r2SCAN run on RuAl (space group Pm-3m), cobalt at the aluminum position (remark: not checked against measurements) finished: solution energy (against bulk Co and bulk Al) = 1.80 eV
RPBE on r2SCAN geometries run on Ti2N (space group P42/mnm), Ag on Ti's site, rich limits set by the pure elements or spontaneous vacancies, ignoring other compounds (remark: not checked against measurements) finished: solution energy (Ti-rich, Ag from bulk Ag) = 3.98 eV, solution energy (N-rich, Ag from bulk Ag) = 2.21 eV